crystal; space group; case; functional; remark; principal ¹⁷O hyperfine value (smallest in size) [MHz]; principal ¹⁷O hyperfine value (middle in size) [MHz]; principal ¹⁷O hyperfine value (largest in size) [MHz]; core-polarization part of the isotropic ¹⁷O hyperfine coupling [MHz]
theta-aluminum oxide; -; Mg on the Al site adjacent to Mg on the Al site, charge +1, spin 3/2, on the Al site with 4 O at a mean 1.77 Å and the Al site with 6 O at a mean 1.93 Å, about C1 symmetry, nucleus: O with 2 Al at 1.82 to 1.92 Å and 1 Mg at 1.93 Å, 3.1 Å from the atom with the most spin; HSE; -; 16.5; 16.8; -88.5; 29.5
rutile (titania); -; Ru on the Ti site, charge -1, spin 1/2, about D2h symmetry, nucleus: O with 2 Ti at 1.93 to 1.94 Å and 1 Ru at 2.00 Å, 2.0 Å from the atom with the most spin, mean of 2 alike; HSE; -; 7.43; 8.54; -9.92; 3.90
monoclinic zirconium dioxide; P21/c; Ta on the Zr site adjacent to an O interstitial, charge 0, spin 1/2, about C1 symmetry, nucleus: O with 1 O at 2.03 Å and 3 Zr at 2.10 to 2.21 Å, 2.03 Å from the atom with the most spin; HSE; this charge is never the stable one; 14.9; 15.7; -187; 58.9
quartz-type germania; -; Hf on the Ge site adjacent to a Ge monovacancy, charge -1, spin 1/2, about C1 symmetry, nucleus: O with 1 O at 1.31 Å and 1 Hf at 2.57 Å, part of the defect and with the most spin; HSE; -; 60.5; 63.8; -280; 95.5
baddeleyite-type hafnia; -; Sc on the Hf site adjacent to an O monovacancy, charge +2, spin 1/2, on the O site with 3 Hf at a mean 2.08 Å, about C1 symmetry, nucleus: O with 2 Hf at 2.04 to 2.16 Å and 1 Sc at 2.10 Å, 2.53 Å from the atom with the most spin; HSE; -; -2.28; -2.91; -57.5; 15.5